Calculated properties

Crystal, Case, Theory, Remark, Result
As substituting for Si at the metastable form of the coincidence interface of Si-terminated NiSi2(111) with N-terminated TiN(111), "A = 0.88 nm² per solute, coincidence lattice of 7:12 surface meshes, azimuthal rotation 10.9°, TiN strained by -2.8% and -2.8%", r²SCAN, "this method missed its lab check; an idealized interface, with no sites tried inside the TiN; the clean interface may be only metastable; the fracture surfaces are metastable; the conductor would break within itself first", "Rice-Wang change in work of separation per solute atom, solute on the NiSi2 fracture surface (negative if embrittling) -1.59 eV; segregation-induced change in W_sep per unit area (solute staying on the NiSi2 fracture surface) -0.29 J m-2"
Cl_Cu at the Al-terminated θ-CuAl2(001)/Ta-terminated WC-type TaN(0001) coincidence interface, "A = 1.08 nm² per solute, coincidence lattice of 3:15 surface meshes, azimuthal rotation 15°, TaN strained by 0.1% and -3.7%", RPBE, "the same calculation in r2SCAN missed its lab check; an idealized interface, with no sites tried inside the TaN; a lower, rearranged form isn't counted; may depend strongly on the coverage; the conductor would break within itself first; the fracture surfaces are metastable", "Rice-Wang change in work of separation per solute atom, solute on the CuAl2 fracture surface (negative if embrittling) -1.87 eV"
interstitial C at the Σ9 (221)[1-10] symmetric tilt grain boundary in fluorite CoSi2, Γ = 1/1.27 atoms/nm², r²SCAN, not checked against measurements; it's nearly two separate defects in one place; on the faces it's nearly two separate defects, "Rice-Wang ΔW_sep per solute, most favorable free-surface site on either side of the fracture (< 0 embrittling) -1.30 eV; change in the Griffith work of interfacial separation due to the solute (most stable site on either fracture surface) -0.16 J m-2; free-surface segregation energy from its most stable form, which pushes one Co off its site into an interstice, in bulk CoSi2 (negative if bound) (solute at its most stable site on either fracture surface) -1.76 eV"
Ru substituting for Al at the coincidence interface of Al3Sc(111) with N-terminated TiN(111), "one solute atom per 0.87 nm², matched at 1:4 surface cells, rotated by 0°, TiN strained by -3.4% and -3.4%", r²SCAN, "this method missed its lab check; an idealized interface, with no sites tried inside the TiN; the conductor would break within itself first", "Rice-Wang change in work of separation per solute atom, solute on the Al3Sc fracture surface (negative if embrittling) 0.56 eV; segregation-induced change in W_sep per unit area (solute staying on the Al3Sc fracture surface) 0.10 J m-2"
In at the coincidence interface of Cu(111) with two sheets of graphene, "one solute atom per 0.66 nm², matched at 12:13 surface cells, rotated by 16.1°, graphene strained by -1.5% and -1.5%", rev-vdW-DF2, "the same calculation in r2SCAN missed its lab check; an idealized interface, with no sites tried inside the graphene", "solute-induced change in the work of separation per solute atom in the Rice-Wang model, solute on the Cu side after fracture (negative = embrittling) -0.23 eV"
Cu at the coincidence interface of Rh(111) with β-Si3N4(0001), "one solute atom per 1.56 nm², matched at 25:3 surface cells, rotated by 30°, Si3N4 strained by 2% and 2%", r²SCAN, "this method missed its lab check; an idealized interface, with no sites tried inside the Si3N4; the host has moments that may be an artifact; the fracture surfaces are metastable; includes a transfer of charge that parted faces wouldn't have", "Rice-Wang change in work of separation per solute atom, solute on the Si3N4 fracture surface (negative if embrittling) 0.71 eV; segregation-induced change in W_sep per unit area (solute staying on the Si3N4 fracture surface) 0.07 J m-2"
As substituting for Si at the coincidence interface of tetragonal MoSi2(110) with N-terminated wurtzite AlN(000-1), "one solute atom per 0.71 nm², matched at 4:9 surface cells, rotated by 0.1°, AlN strained by -2.8% and -3.1%", r²SCAN, "this method missed its lab check; an idealized interface, with no sites tried inside the AlN; the conductor would break within itself first; the fracture surfaces are metastable; includes a transfer of charge that parted faces wouldn't have", "Rice-Wang change in work of separation per solute atom, solute on the AlN fracture surface (negative if embrittling) -2.85 eV; segregation-induced change in W_sep per unit area (solute staying on the AlN fracture surface) -0.64 J m-2"
phosphorus at the coincidence-lattice interface between Cu(111) and the C-terminated (-1-1-1) face of cubic 3C-SiC, "A = 0.72 nm² per solute, coincidence lattice of 13:9 surface meshes, azimuthal rotation 13.9°, SiC strained by -1.4% and -1.4%", PBEsol, "the same calculation in r2SCAN missed its lab check; an idealized interface, with no sites tried inside the SiC; includes a transfer of charge that parted faces wouldn't have", "Rice-Wang change in work of separation per solute atom, solute on the SiC fracture surface (negative if embrittling) -1.60 eV"